Calculated properties

| Compound | Symmetry | Case | lab value | Theory | Remark | Result |
|---|---|---|---|---|---|---|
| quartz (silica) | P3221 | F-vacancy pair (F_O–Va_O), total magnetic moment 0 μB for q = +1 and 1 μB for q = 0 | - | DD-r²SCAN | - | (0/+) thermodynamic transition level above the valence band edge 6.72 eV; (0/+) thermodynamic transition level below the conduction band edge 3.86 eV |
| BN | F-43m | Be on B's site next to Be on B's site, in its lowest form at each charge | - | HSE06 | the pair may not be bound; not checked against measurements | (2-/-) thermodynamic transition level above the valence band edge 1.34 eV; pressure coefficient of ε(-1/-2) − EV 2 meV/GPa; pressure coefficient of the energy separation from the (-1/-2) level up to the CBM 1 meV/GPa |
| ZB gallium arsenide | - | Ag substituting for Ga (Ag_Ga), lowest-energy configuration for each charge state | GaAs (F-43m): defect level above the valence band 0.24 eV (for Ag, acceptor, substitutional on Ga site, optical absorption) | HSE06 | - | (-/0) thermodynamic transition level above the valence band edge 0.27 eV; pressure coefficient of ε(0/-1) − EV 1 meV/GPa; pressure coefficient of the energy separation from the (0/-1) level up to the CBM 116 meV/GPa |
| tetragonal ordered Mg0.5Zn0.5Se | P-4m2 | Al substituting for Zn (Al_Zn), ordered alloy | - | DD-RSH-CAM + a hydrogenic model with r²SCAN's band mass | this method missed its lab check | (0/+) thermodynamic transition level above the valence band edge 3.71 eV; (0/+) thermodynamic transition level below the conduction band edge 0.04 eV |
| ferroelectric orthorhombic hafnium oxide | - | N-N pair (N_O–N_O), lowest-energy configuration for each charge state | - | HSE06 | the spin is unsure; not checked against measurements | (+/2+) thermodynamic transition level above the valence band edge 2.28 eV; pressure coefficient of ε(+2/+1) − EV -14 meV/GPa; pressure coefficient of the energy separation from the (+2/+1) level up to the CBM 23 meV/GPa |
| HfZrO4 | P21 | interstitial Pd, an ordered alloy | - | HSE06 | a lower state may be missing; less sure for a partly filled d or f shell; a charge may not be stable; the host's gap may be too narrow; this method missed its lab check | (4-/3-) thermodynamic transition level above the valence band edge 5.21 eV; (4-/3-) thermodynamic transition level below the conduction band edge 0.52 eV |
| rutile germanium dioxide | - | Nb substituting for Ge (Nb_Ge) | - | DD-RSH-CAM | less sure for a partly filled d or f shell; the host's gap may be too wide; this method missed its lab check | (0/+) thermodynamic transition level above the valence band edge 3.71 eV; (0/+) thermodynamic transition level below the conduction band edge 1.48 eV |
| wurtzite aluminum nitride | - | Ti substituting for Al (Ti_Al), total magnetic moment 0 μB for q = +1 and 1 μB for q = 0 | - | DD-r²SCAN | - | (0/+) thermodynamic transition level above the valence band edge 3.92 eV; (0/+) thermodynamic transition level below the conduction band edge 2.72 eV |
| α-gallium oxide | R-3c | interstitial Ar (Ar_i) | - | HSE06 | the carriers may be the host's own; a lower state may be missing; the guest may have taken a host atom's site; the host's gap may be too narrow; this method missed its lab check | (2+/4+) thermodynamic transition level above the valence band edge 1.07 eV; (2+/4+) thermodynamic transition level below the conduction band edge 3.56 eV |
| sinoite (disilicon dinitride oxide) | - | Sc substituting for Si (Sc_Si), lowest-energy configuration for each charge state | - | HSE06 | not checked against measurements | (-/0) thermodynamic transition level above the valence band edge 0.83 eV; pressure coefficient of ε(0/-1) − EV 15 meV/GPa; pressure coefficient of the energy separation from the (0/-1) level up to the CBM 43 meV/GPa |
| Ga on Mo's site in free-standing monolayer 2H-MoS2 | - | - | - | HSE06 | a charge is only barely stable; such values missed their lab check | (0/+) thermodynamic transition level above the valence band edge 0.11 eV; (0/+) thermodynamic transition level below the conduction band edge 2.12 eV; (+1/0) transition level referenced to vacuum -6.27 eV |
| zinc-blende gallium phosphide | - | Re substituting for Ga (Re_Ga), total magnetic moment 0 μB for q = 0 and 1 μB for q = -1 | - | r2SCAN | this method missed its lab check | (-/0) thermodynamic transition level above the valence band edge 1.52 eV; (-/0) thermodynamic transition level below the conduction band edge 0.32 eV |
| cubic ordered Mg0.75Cd0.25Te | P-43m | Ti substituting for Mg (Ti_Mg), ordered alloy | - | r²SCAN+rVV10 with HSE06 band edges | spin-orbit coupling matters here, and is left out; less sure for a partly filled d or f shell; the host's gap may be too narrow; this method missed its lab check | (+/2+) thermodynamic transition level above the valence band edge 0.57 eV; (+/2+) thermodynamic transition level below the conduction band edge 2.18 eV; (0/+) thermodynamic transition level above the valence band edge 1.31 eV; (0/+) thermodynamic transition level below the conduction band edge 1.44 eV |
| 1T-hafnium disulfide | P-3m1 | interstitial K (K_i) | - | DD-RSH-CAM + a hydrogenic model with r²SCAN's band mass | a lower state may be missing; this method missed its lab check | (0/+) thermodynamic transition level above the valence band edge 2.04 eV; (0/+) thermodynamic transition level below the conduction band edge 0.02 eV |
| HfSiO4 | I41/amd | Si on Hf's site next to Si on Hf's site, in its lowest form at each charge | - | DD-r²SCAN | not checked against measurements | (0/+) thermodynamic transition level above the valence band edge 1.68 eV; pressure coefficient of ε(+1/0) − EV -128 meV/GPa; pressure coefficient of the energy separation from the (+1/0) level up to the CBM 153 meV/GPa |
| cassiterite (tin dioxide) | - | Sr substituting for Sn (Sr_Sn) | - | DD-RSH-CAM | the host's gap may be too wide | (+/2+) thermodynamic transition level above the valence band edge 1.10 eV; (+/2+) thermodynamic transition level below the conduction band edge 3.05 eV; (0/+) thermodynamic transition level above the valence band edge 1.44 eV; (0/+) thermodynamic transition level below the conduction band edge 2.70 eV; (-/0) thermodynamic transition level above the valence band edge 2.01 eV; (-/0) thermodynamic transition level below the conduction band edge 2.13 eV |
| diamond cubic silicon | Fd-3m | As-S pair (As_Si–S_Si), lowest-energy configuration for each charge state | - | r2SCAN | - | (0/+) thermodynamic transition level above the valence band edge 0.70 eV; pressure coefficient of ε(+1/0) − EV -9 meV/GPa; pressure coefficient of the energy separation from the (+1/0) level up to the CBM -9 meV/GPa |
| cubic cadmium sulfide | F-43m | Pb substituting for Cd (Pb_Cd) | - | DD-RSH-CAM | spin-orbit coupling matters here, and is left out | (+/2+) thermodynamic transition level above the valence band edge 0.95 eV; (+/2+) thermodynamic transition level below the conduction band edge 1.73 eV; (0/+) thermodynamic transition level above the valence band edge 1.31 eV; (0/+) thermodynamic transition level below the conduction band edge 1.37 eV |
| MgZn7Se8 | F-43m | Hf on Zn's site, an ordered alloy, on the 4b site with 4 Se neighbours at a mean 2.47 Å | - | r²SCAN with HSE06 band edges + a polaron self-interaction correction | a lower state may be missing; spin-orbit coupling matters here, and is left out; less sure for a partly filled d or f shell; the host's gap may be too narrow | (+/2+) thermodynamic transition level above the valence band edge 1.69 eV; (+/2+) thermodynamic transition level below the conduction band edge 0.80 eV |
| normal spinel MgAl2O4 | - | Bi substitutional on Al | - | DD-RSH-CAM | spin-orbit coupling matters here, and is left out; the host's gap may be too wide | (2-/0) thermodynamic transition level above the valence band edge 7.59 eV; (2-/0) thermodynamic transition level below the conduction band edge 1.65 eV; (3-/2-) thermodynamic transition level above the valence band edge 8.05 eV; (3-/2-) thermodynamic transition level below the conduction band edge 1.18 eV; (4-/3-) thermodynamic transition level above the valence band edge 8.90 eV; (4-/3-) thermodynamic transition level below the conduction band edge 0.34 eV |
| wurtzite gallium nitride | P63mc | Li-S pair (Li_Ga–S_N), lowest-energy configuration for each charge state | - | HSE06 | not checked against measurements | (0/+) thermodynamic transition level above the valence band edge 0.37 eV; pressure coefficient of ε(+1/0) − EV -6 meV/GPa; pressure coefficient of the energy separation from the (+1/0) level up to the CBM 44 meV/GPa |
| galena (lead sulfide) | - | interstitial N (N_i) | - | HSE06 | a lower state may be missing; spin-orbit coupling matters here, and is left out; a charge may not be stable; a less sure level; this method missed its lab check | (0/+) thermodynamic transition level above the valence band edge 0.02 eV; (0/+) thermodynamic transition level below the conduction band edge 0.79 eV; (-/0) thermodynamic transition level above the valence band edge 0.12 eV; (-/0) thermodynamic transition level below the conduction band edge 0.69 eV |
| one additional Ti atom in an amorphous SiOₓ network with x = 1.5 | - | mean over the most stable site of each cell | - | PBEsol on r²SCAN geometries | not checked against measurements; the glass is a bond-switching model; inside a band | (2+/3+) thermodynamic transition level above the valence band edge -0.97 eV |
| ferroelectric lithium tantalate | R3c | Sr substituting for Li (Sr_Li) | - | HSE06 | a less sure level; may be too deep; the host's gap is unsure; this method missed its lab check | (0/+) thermodynamic transition level above the valence band edge 5.20 eV; (0/+) thermodynamic transition level below the conduction band edge 0.22 eV |
| orthorhombic silicon carbodiimide nitride | Aea2 | Re substituting for C (Re_C) | - | G0W0 from r²SCAN + r²SCAN relaxation energies | spin-orbit coupling matters here, and is left out; less sure for a partly filled d or f shell; the host's gap may be too narrow; not converged with the cell's size; not checked against measurements | (+/2+) thermodynamic transition level above the valence band edge 1.35 eV; (0/+) thermodynamic transition level above the valence band edge 2.74 eV; (-/0) thermodynamic transition level above the valence band edge 3.29 eV |
| ceria (CeO2) | - | Ir substituting for Ce (Ir_Ce) | - | r²SCAN with HSE06 band edges | spin-orbit coupling matters here, and is left out; less sure for a partly filled d or f shell; r2SCAN misplaces the host's 4f levels; a charge may not be stable; the host's gap may be too narrow | (0/+) thermodynamic transition level above the valence band edge 2.24 eV; (0/+) thermodynamic transition level below the conduction band edge 1.39 eV; (-/0) thermodynamic transition level above the valence band edge 2.48 eV; (-/0) thermodynamic transition level below the conduction band edge 1.15 eV |
| one Ba interstitial in porous carbon-doped oxide (SiCOH) with a methyl-to-Si ratio of 2/3 | - | mean over the most stable site of each cell | - | PBEsol on r²SCAN geometries | not checked against measurements; the glass is a bond-switching model | (0/2+) thermodynamic transition level above the valence band edge 3.35 eV |
| β-silicon nitride | - | C-Ti pair (C_Si–Ti_Si), M_tot = 0 μ_B at q = 0, M_tot = 1 μ_B at q = -1, metastable state at q = -1 | - | HISS | this method missed its lab check | (-/0) thermodynamic transition level above the valence band edge 3.68 eV; (-/0) thermodynamic transition level below the conduction band edge 2.94 eV |
| rhombohedral lanthanum aluminate | - | B substituting for O (B_O) | - | HSE06 | r2SCAN misplaces the host's 4f levels; the host's gap may be too narrow | (2+/3+) thermodynamic transition level above the valence band edge 3.54 eV; (2+/3+) thermodynamic transition level below the conduction band edge 1.94 eV; (-/2+) thermodynamic transition level above the valence band edge 3.75 eV; (-/2+) thermodynamic transition level below the conduction band edge 1.73 eV; (2-/-) thermodynamic transition level above the valence band edge 4.34 eV; (2-/-) thermodynamic transition level below the conduction band edge 1.14 eV |
| an extra Ni atom in amorphous SiBCN with 8% H | - | mean over cells' lowest sites | - | r2SCAN | not checked against measurements; the glass is a bond-switching model; the guest binds to a flaw of the glass in some cells; charge or spin leaves the guest in some cells | (0/+) thermodynamic transition level above the valence band edge 0.91 eV |
| InAl3P4 | P-43m | La on In's site, an ordered alloy | - | HSE06 | less sure for a partly filled d or f shell; a charge may not be stable; the host's gap may be too narrow | (0/+) thermodynamic transition level above the valence band edge 0.08 eV; (0/+) thermodynamic transition level below the conduction band edge 2.33 eV |
| BiSbTe3 | P2/m | Sn on Sb's site, an ordered alloy | - | DD-RSH-CAM + a hydrogenic model with r²SCAN's band mass | an unsure finite-size correction; spin-orbit coupling matters here, and is left out; this method missed its lab check | (-/0) thermodynamic transition level above the valence band edge 0.00 eV; (-/0) thermodynamic transition level below the conduction band edge 0.47 eV |